With DFT-r2SCAN, we obtain for Ca4LaY3Ir4Zn4 [C2] a computed band gap of 0.00 eV. Calculations on the (001) face of monoclinic Br4 Cl2 Re1 Tl2 [C2/m] (11.8 Å thick) with DFT-HSE06 (remark: not the ground state) yield a computed band gap of 2.45 eV.